{"compound": "W2TaS2Se2Te2", "space_group": "P3m1", "method": "r2SCAN", "D(E) averaged from about 0.2 eV below to about 0.2 eV above EF [states/eV per atom]": 0.500}
{"compound": "rhombohedral Cr2 Ti3", "space_group": "R-3m", "method": "PBEsol", "D(E) averaged from about 0.2 eV below to about 0.2 eV above EF [states/eV per atom]": 1.018}
{"compound": "tetragonal Ba1 Cd1 Ga2 Pt1", "space_group": "I-4m2", "system": "-1.5% uniaxial deformation along [110]", "method": "LDA", "D(E) averaged from about 0.2 eV below to about 0.2 eV above EF [states/eV per atom]": 0.641}
{"compound": "tetragonal Ir1 Zr2", "space_group": "I4/mcm", "method": "PBEsol", "D(E) averaged from about 0.2 eV below to about 0.2 eV above EF [states/eV per atom]": 1.177}
{"compound": "tetragonal Mn1 Pt2 Sc1", "space_group": "P4/mmm", "system": "-2.4% isotropic strain within the (001) plane", "method": "PBEsol+SOC", "D(E) averaged from about 0.2 eV below to about 0.2 eV above EF [states/eV per atom]": 0.477, "highest spin magnetic moment among all atomic sites [Bohr magnetons]": 3.471, "largest magnitude of the atomic orbital moment μL [Bohr magnetons]": 0.044}
{"compound": "rhombohedral Cs1 O3 Ru1", "space_group": "R-3m", "system": "lattice fixed to that of RbRuO3", "method": "PBEsol", "remark": "doubtful: the average over energy may be far from the value at the Fermi level itself, and can even change the other way", "D(E) averaged from about 0.2 eV below to about 0.2 eV above EF [states/eV per atom]": 0.441}
{"compound": "monoclinic Ca5 In1", "space_group": "C2/m", "method": "HSE06", "remark": "doubtful", "D(E) averaged from about 0.2 eV below to about 0.2 eV above EF [states/eV per atom]": 0.617}
{"compound": "rhombohedral C1 Sn1", "space_group": "R-3m", "method": "PBEsol+D3(BJ)+SOC", "D(E) averaged from about 0.2 eV below to about 0.2 eV above EF [states/eV per atom]": 0.122}
{"compound": "L12 Cu3Ag", "space_group": "Pm-3m", "method": "HSE06", "D(E) averaged from about 0.2 eV below to about 0.2 eV above EF [states/eV per atom]": 0.272}
{"compound": "Ca2ZrS2Se2", "space_group": "I4/mmm", "system": "at 1 GPa", "method": "PBEsol", "D(E) averaged from about 0.2 eV below to about 0.2 eV above EF [states/eV per atom]": 0.119}
{"compound": "WMo2Ge2Si4", "space_group": "C2/m", "method": "MS-B86bl", "D(E) averaged from about 0.2 eV below to about 0.2 eV above EF [states/eV per atom]": 0.090}
{"compound": "orthorhombic Cu3 Pd4 Pt1", "space_group": "Pmmm", "method": "r2SCAN", "D(E) averaged from about 0.2 eV below to about 0.2 eV above EF [states/eV per atom]": 0.798}